First-principles data

We ran r2SCAN+rVV10 on intermetallic La6PtBi2 (space group No. 189) and found that its field gradient Vzz (Pt) is 24.4 ×10²¹ V/m², its field gradient's asymmetry (Pt) is 0.10 and its field gradient's asymmetry (Bi) is 0.45.

When La2CuZnO6 (lanthanum copper zinc oxide) (space group No. 148) is calculated with r2SCAN meta-GGA, the elastic constant (C13) is 116 GPa and the elastic constant (C14) is -1.3 GPa.